Calculated properties

Q: What does r2SCAN give for orthorhombic Pd4InSb (Pnma)?
A: The orbital-resolved DOS at EF for Pd 4d (eV⁻¹ per Pd atom) is 0.15, the orbital-resolved DOS at EF for In 5s (eV⁻¹ per In atom) is 0.071, the orbital-resolved DOS at EF for In 5p (eV⁻¹ per In atom) is 0.27, the orbital-resolved DOS at EF for Sb 5s (eV⁻¹ per Sb atom) is 0.065 and the orbital-resolved DOS at EF for Sb 5p (eV⁻¹ per Sb atom) is 0.31.